Computed values

[r2SCAN] InGaZnO₄ with an amorphous structure, O atom (neighbours Ga at 1.86 Å (which has 4 O), Zn at 1.98 Å (4 O), Zn at 2.01 Å (3 O); 3.25 Å from the defect) at an O vacancy (charge +1; the missing O was bonded to 2 Ga and 2 Zn; nearest metals Ga at 1.6 Å, Zn at 1.9 Å, Zn at 2.4 Å, Ga at 2.4 Å and Zn at 3.5 Å) (remark: not checked against measurements; a learned potential made the glass; this form is never the stable one in HSE06): one-third of the trace of the ¹⁷O hyperfine tensor = -42.7 MHz, smallest-magnitude ¹⁷O A-tensor principal component = -33.3 MHz, intermediate-magnitude ¹⁷O A-tensor principal component = -33.4 MHz, largest-magnitude ¹⁷O A-tensor principal component = -61.4 MHz